Calculated properties

r2SCAN predicts that monoclinic Sr₃Al₂As₄ in C2/c (-0.75% biaxial strain parallel to (100)) has a strain energy per atom of 0.997 meV/atom and a mean in-plane stress σ_∥ (positive = tensile) of -0.806 GPa.